Simulation summary

crystal, system, method, remark, result
hydrogen interstitial in low-density a-InGaZnO4 with a density of 5.53 g cm⁻³, 168-atom sample no. 4, r2SCAN + transition-state theory, "a learned potential made the glass; the activation energy is too high, to judge by measurements; corrected for the glass's own relaxation", "log10 of the defect's diffusivity in cm²/s (at 100 °C, Fermi level at the conduction band minimum, with trapping at charge -1) -19.5; log10 of the defect's diffusivity in cm²/s (at 200 °C, Fermi level at the conduction band minimum, with trapping at charge -1) -15.7; log10 of the defect's diffusivity in cm²/s (at 300 °C, Fermi level at the conduction band minimum, with trapping at charge -1) -13.3; log10 of the defect's diffusivity in cm²/s (at 400 °C, Fermi level at the conduction band minimum, with trapping at charge -1) -11.5"
O-vacancy defect in an a-In-Ga-O film composition of In:Ga = 1:5 (atomic), 180-atom sample no. 8, HISS + transition-state theory with r2SCAN prefactors, a learned potential made the glass; not checked against measurements, "log10 of the defect's diffusivity in cm²/s (charge +2, at 100 °C) -21.8; log10 of the defect's diffusivity in cm²/s (charge +2, at 200 °C) -17.5; log10 of the defect's diffusivity in cm²/s (charge +2, at 300 °C) -14.6; log10 of the defect's diffusivity in cm²/s (charge +2, at 400 °C) -12.7"
oxygen vacancy (V_O) in amorphous indium gallium zinc oxide with In:Ga:Zn = 1:4:1, 174-atom sample no. 6, DD-PBE0 + transition-state theory with r2SCAN prefactors, a learned potential made the glass; not checked against measurements; the highest saddle's energy is only estimated, "log10 of the defect's diffusivity in cm²/s (at 100 °C, Fermi level at the conduction band minimum, with trapping at charge 0) -45.0; log10 of the defect's diffusivity in cm²/s (at 200 °C, Fermi level at the conduction band minimum, with trapping at charge 0) -35.8; log10 of the defect's diffusivity in cm²/s (at 300 °C, Fermi level at the conduction band minimum, with trapping at charge 0) -29.8; log10 of the defect's diffusivity in cm²/s (at 400 °C, Fermi level at the conduction band minimum, with trapping at charge 0) -25.6"